When the (11-20) face of hafnium niobium tungsten carbide HfNbW2C3 (R3m) (6.3 Å film) is calculated with r²SCAN, the work function is 3.76 eV. When the (11-20) surface of SrGe2 (P-3m1) (12.5 Å film) is calculated with GGA-PBE, the work function is 3.53 eV. When the (11-20) surface of NiCo2Si6 (P-3m1) (3.8 Å film) is calculated with GGA-PBEsol, the work function is 4.78 eV. When a free-standing 2D crystal of iron vanadium selenide Fe2VSe4 (C2/m) (1 layer) is calculated with rev-vdW-DF2, the work function is 4.95 eV.